Computed values

DFT-r2SCAN run on TaSrBa2O6 (space group P2_1/c) finished: d ln μ/d ln V of the magnetic moment μ = 0.27, incompressibility K = 103 GPa
DFT-HSE06 run on NiMgF5 (space group P2_1/c) finished: calculated band-gap energy = 3.52 eV
r2SCAN+U run on V2CrGaO6 (space group R3) finished: B0 = 228 GPa
r2SCAN+rVV10 run on UAgTlTe3 (space group Cmcm) finished: closest Ag–Te contact distance = 2.77 angstrom, closest U–Te contact distance = 3.08 angstrom, closest Tl–Te contact distance = 3.49 angstrom